Computed values

formula  space group  method  result
tetragonal K2UO4  I4/mmm  HSE06 hybrid DFT  calculated smallest direct gap 4.09 eV; calculated band gap in the presence of spin-orbit coupling 3.20 eV; calculated min. direct gap (incl. SOC) 3.67 eV
monoclinic Nb2PtSe2S4  C2/m  r2SCAN+rVV10  single-crystal elastic constant C44 28.4 GPa; single-crystal elastic constant C55 18.5 GPa; single-crystal elastic constant C66 8.7 GPa; single-crystal elastic constant C15 3.8 GPa; single-crystal elastic constant C25 4.8 GPa; single-crystal elastic constant C35 22.5 GPa
tetragonal Pd9Ga2Te  P4/mmm  r2SCAN meta-GGA  Pd 4d contribution to N(EF) in states per eV per Pd atom 0.71; Ga 4s contribution to N(EF) in states per eV per Ga atom 0.13; Ga 4p contribution to N(EF) in states per eV per Ga atom 0.085; Te 5s contribution to N(EF) in states per eV per Te atom 0.048; Te 5p contribution to N(EF) in states per eV per Te atom 0.61
monoclinic PdAsO4  C2/c  r2SCAN shifted to the HSE06 gap  real part of the refractive index at 589 nm with the electric field 19° off the a axis 2.31; refractive index n along [010] at λ = 589 nm 2.68; n(589 nm) at 25° from c 3.80
orthorhombic BiBr2F  Immm  r2SCAN+rVV10  Vzz(Bi) 35.7 ×10²¹ V/m²; electric field gradient asymmetry η at the bismuth nucleus 0.17; magnitude of the Bi quadrupole coupling constant 364 MHz; position of the highest-frequency peak in the bismuth NQR spectrum 60.5 MHz; Vzz(Br) -22.2 ×10²¹ V/m²; electric field gradient asymmetry η at the bromine nucleus 0.13
monoclinic PuZrF7  P2_1  r2SCAN meta-GGA  magnetic polarization J 0.38 T
Cs5As2Br2  Cmce  HSE06 hybrid DFT  calculated smallest direct gap 0.72 eV
C12H16CoN2O6  C2/c  r2SCAN+rVV10  per-atom electron population of the occupied N(2p) states 3.2; occupied N 2p band centre relative to the VBM -5.04 eV; per-atom electron population of the occupied H(1s) states 0.6; occupied H 1s band centre relative to the VBM -7.14 eV; per-atom electron population of the occupied Co(3d) states 7.2; occupied Co 3d band centre relative to the VBM -1.78 eV